Computed values

When Si5CGe4 (space group I-4m2) (+1% biaxial strain in the (001) plane) is calculated with GFN1-xTB (tight binding), the energy relative to the unstrained cell is 1.744 meV/atom and the mean in-plane stress, positive in tension is 1.419 GPa.

When ordered Hf0.6Ti0.4N (space group #166) ((0001) biaxial strain, ε = -0.75%) is calculated with PET-OMAD-S (machine-learned potential), the energy relative to the unstrained cell is 1.444 meV/atom and the mean in-plane stress, positive in tension is -2.965 GPa.

We ran PET-OMat-S+D3(BJ) (machine-learned potential) on Hg5SeTe4 (space group Cm) (+1% biaxial strain in the (001) plane, other dimensions held) and found that its energy relative to the unstrained cell is 1.928 meV/atom and its mean in-plane stress, positive in tension is 0.885 GPa.

When a nanosheet of WReS3Se (uniaxially strained in-plane by +1.5%, normal to a shortest lattice vector) is calculated with MACE-MPA-0 (machine-learned potential), the energy relative to the unstrained cell is 2.153 meV/atom and the uniaxial stress, positive in tension is 1.530 N/m.